Calculated properties

- free-standing (001)-oriented anatase TiO2 film (I41/amd, 6 cation layers thick), 2×2 cell, with 1 × (O replaced by 2 F) on each face per 57 Å² cell: r2SCAN+rVV10 (remark: not checked against measurements) bulk-referenced out-of-plane strain between cation planes 1 and 2 (labeled from the surface, two-face average) -1.6 %, bulk-referenced out-of-plane strain between cation planes 2 and 3 (labeled from the surface, two-face average) 0.2 %, bulk-referenced out-of-plane strain between cation planes 3 and 4 (labeled from the surface, two-face average) 0.0 %
- the gas-phase dissociative electron attachment e⁻ + GeBrI2 → GeI2⁻ + Br: B2GP-PLYP-D3(BJ)//ωB97X-D3(BJ) (remark: not checked against measurements) 0 K thermochemical limit for the reaction -0.15 eV
- extra Cu atom in phosphosilicate glass with one P to eight Si, total cell charge +2, mean over cells of the lowest-energy site: r2SCAN meta-GGA (remark: the glass is a bond-switching model) QTAIM charge of Cu 1.29 e, M_tot 1 μB
- Re_4 cluster on monolayer WSe2, best structure from the search, no reaction with the substrate: HSE06+D3(BJ)//r2SCAN+rVV10 (remark: the same calculation in r2SCAN+rVV10 missed its lab check; rests on an intact structure that is metastable against reacting with the surface) binding energy per atom relative to isolated adatoms (positive = bound) 2.59 eV, splitting energy into 2-atom + 2-atom adsorbed clusters 3.64 eV
- gas-phase reaction AlCl2(NHiPr) → AlCl2 + NHiPr: r2SCAN-D4//PBE0-D3(BJ) (remark: not checked against measurements) DH_298 (bond dissociation enthalpy) 393.7 kJ/mol
- adlayer of atomic Mo on Mo/N-terminated β-Mo2N(001), 1.08 nm² surface supercell: rev-vdW-DF2 (remark: not checked against measurements) E_f per adsorbate at 0.9 nm⁻² (average, referenced to bulk Mo) 2.04 eV
- amorphous InGaZnO4 of low density (5.53 g/cm³), In atom (bonded to 5 O; 3.79 Å from the defect) at interstitial H (charge -1; as a hydroxyl; nearest metals Zn at 2.4 Å, In at 2.5 Å, In at 2.5 Å, In at 2.6 Å and Ga at 2.9 Å): HSE06 on r2SCAN geometries (remark: such values missed their lab check, which had only other elements; a learned potential made the glass; it may ionize in a larger cell; metals trap two of the electrons, and in HSE06 such forms are almost never as stable as charge +1) ¹¹⁵In nuclear quadrupole coupling constant (C_Q) 168 MHz
- electron-induced dipolar dissociation of gaseous HNO3 into NO2⁺ and OH⁻, parent molecule: nitric acid: PBE0-D3(BJ)//ωB97X-D3(BJ) (remark: not checked against measurements) 0 K thermochemical limit for the reaction 10.19 eV